Heusler Co2TiSi was studied in r2SCAN, from the optical spectrum, where its ħω_p (Drude) equals 2.98 eV.
Within HSE06, Cu2ZnSnTe2Se2 (No. 5) is found to have a calculated band gap of 0.56 eV.
PrMo2Si2C (No. 123) was studied in r2SCAN+rVV10, from the optical spectrum, where its ħω_p (Drude) equals 3.92 eV.
SrMo2O2(P2O7)2 (No. 14) was studied in HSE06 (remark: without scattering by spins), where its HSE06 lattice thermal conductivity in the a direction at 300 K from the phonon BTE equals 1.83 W m⁻¹ K⁻¹, its HSE06 phonon thermal conductivity in the b direction at 300 K from Boltzmann transport theory equals 1.90 W m⁻¹ K⁻¹, its lattice thermal cond. κ_latt ∥ c (T = 300 K, HSE06, Boltzmann eq.) equals 1.93 W m⁻¹ K⁻¹, its isotropic average of κ_l at 300 K in the absence of isotopic disorder (HSE06 Boltzmann transport calculation) equals 1.88 W m⁻¹ K⁻¹ and its κ_ph at 300 K along the most thermally conductive direction, from the BTE at the HSE06 level equals 1.93 W m⁻¹ K⁻¹.
Within Boltzmann equation in r2SCAN, V8O (I4/mmm) (temperature: 300) (remark: without scattering by electrons; metallic, and in good metals electrons carry most of the heat; the lattice part leaves out scattering by electrons, so may be too high) is found to have a κ_l,avg (300 K, phonon BTE, r2SCAN) of 43.05 W m⁻¹ K⁻¹, a lattice thermal conductivity along the least conductive direction at 300 K (r2SCAN) of 41.35 W m⁻¹ K⁻¹ and a highest-to-lowest directional ratio of lattice thermal conductivity κ_l at 300 K obtained by solving the BTE with r2SCAN force constants of 1.06.
Within HSE06, Tb2SnSe4 (No. 10) is found to have a formation enthalpy of -1.61 eV/atom.
Within PBEsol, Ti3SnO8 (No. 3) is found to have a theoretical density of 5.10 g/cc and an energy relative to competing phases of 28 meV atom⁻¹.
Within HSE06, Rb2KCrCl6 (No. 225) (remark: the magnetic order is undecided) is found to have a net magnetic moment μ of 0.00 μ_B/atom.
Within r2SCAN+U, RbNa2CrO4 (No. 121) is found to have a net magnetic moment μ of 0.00 μ_B/atom.
Within r²SCAN, Bi4Ir6O19 (No. 197) is found to have a theoretical density of 10.47 g/cc, an energy relative to competing phases of 99 meV atom⁻¹, an atomization energy per atom of 4.61 eV/atom and a N(E_F) of 0.21 per eV per atom.
Y4GaN3 (No. 194) was studied in r²SCAN, where its transport spin polarisation P_t (negative for minority spin) equals 0.00 %, its lowest Drude plasma frequency in any crystal direction equals 0.97 eV, its ħω_p (largest principal component) equals 4.20 eV, its product of bulk resistivity and electron mean free path equals 24.5 10⁻¹⁶ Ω m², its best-axis resistivity scaling figure of merit ρ_0 × λ equals 16.8 10⁻¹⁶ Ω m² and its resistivity × electron MFP, worst axis equals 293.2 10⁻¹⁶ Ω m².
Within r²SCAN, the (001) surface of VCr8 (I4/mmm) is found to have a surface formation energy of 2.47 J/m².